crystal, space group, case, functional, remark, result
cubic La2O3, "Ia-3, #206", -, PBE, -, hole mass (harmonic mean over directions) 1.833 m_e
SnSi4Ge5, Cm, +1.6% uniaxial strain along [001], GFN1-xTB (tight binding), doubtful: the gap is so narrow that the bands may be inverted, hole mass (harmonic mean over directions) 0.161 m_e
GeSi2N4, P21/m, +0.5% uniaxial strain along [001], PBE, -, "hole mass (harmonic mean over directions) 1.164 m_e; energy relative to the unstrained cell 0.231 meV/atom; uniaxial stress, positive in tension 1.415 GPa"
CdHg5Te6, "C2, #5", -, GLLB-SC, -, hole mass (harmonic mean over directions) 0.629 m_e
KLaTi2O6, Amm2, -, PBE, doubtful, hole mass (harmonic mean over directions) 1.276 m_e
rock-salt OSr, "Fm-3m, #225", -, GLLB-SC, doubtful, hole mass (harmonic mean over directions) 0.915 m_e
C5Si4Ti, "R3m, #160", "(0001) biaxial strain, ε = +1%", PBE, -, hole mass (harmonic mean over directions) 0.814 m_e
orthorhombic SrSnO3, Pnma, -, PBE, -, hole mass (harmonic mean over directions) 2.032 m_e
GaS, -, 2D form, r2SCAN, -, hole mass (harmonic mean over directions) 3.308 m_e; mean in-plane Young's modulus of the sheet 91.51 N/m
CGa2S, "P3m1, #156", -, LDA, -, hole mass (harmonic mean over directions) 0.365 m_e; shear modulus (Hill average) 59.89 GPa; Young's modulus (Hill average) 149.4 GPa; elastic constant C11 227.7 GPa; elastic constant C12 66.61 GPa
CsGeI3, "R3m, #160", "(11-20) biaxial strain, ε = +0.5%", PBEsol, -, "hole mass (harmonic mean over directions) 0.152 m_e; energy relative to the unstrained cell 0.167 meV/atom; mean in-plane stress, positive in tension 0.127 GPa"
AlN6Sc2Y3, "Cm, #8", -, rSCAN, -, hole mass (harmonic mean over directions) 0.467 m_e
Ba2O6TiZr, "Fm-3m, #225", 10 GPa, r2SCAN, doubtful, hole mass (harmonic mean over directions) 1.202 m_e
ordered GeSe0.5Te0.5, -, "2D form, biaxial strain ε∥ = +2%", rev-vdW-DF2, -, "hole mass (harmonic mean over directions) 0.203 m_e; energy relative to the unstrained cell 5.872 meV/atom; mean in-plane stress, positive in tension 2.122 N/m"
MgPbS2, "Pmmn, #59", -, PBEsol, -, hole mass (harmonic mean over directions) 0.386 m_e; shear modulus (Hill average) 32.57 GPa; Young's modulus (Hill average) 83.80 GPa; Poisson's ratio (Hill average) 0.287; longitudinal speed of sound in a polycrystal 4.392 km/s
C3O8Ti, "Cmmm, #65", -, PBEsol, doubtful, hole mass (harmonic mean over directions) 0.812 m_e
Ba2LaO6Ta, "R-3, #148", "(0001)-plane biaxial strain: +4.5%, cell clamped out of plane", r2SCAN, doubtful, hole mass (harmonic mean over directions) 2.773 m_e
AlBN2, P-6m2, at 2 GPa, PBE+D3(BJ), -, hole mass (harmonic mean over directions) 1.824 m_e
WMo3S3Te5, Pm, -1.6% biaxial strain in the (001) plane, PBEsol, -, hole mass (harmonic mean over directions) 1.810 m_e
InGa2N3, Imm2, at 1 GPa, PBEsol, -, hole mass (harmonic mean over directions) 0.229 m_e; shear modulus (Hill average) 83.66 GPa; Young's modulus (Hill average) 216.0 GPa; Poisson's ratio (Hill average) 0.291; longitudinal speed of sound in a polycrystal 6.588 km/s
AsGa4In2P5, "Cm, #8", -1.2% [100] uniaxial strain, revPBE, -, hole mass (harmonic mean over directions) 0.224 m_e
TeSnO4, Cmmm, -, PBEsol, -, hole mass (harmonic mean over directions) 0.604 m_e; shear modulus (Hill average) 65.94 GPa; Young's modulus (Hill average) 175.3 GPa
O8Sc2TaV, "I-4, #82", -, r2SCAN, -, hole mass (harmonic mean over directions) 2.249 m_e
HgSeTe7Zn7, "Pm, #6", -, PBE, -, hole mass (harmonic mean over directions) 0.179 m_e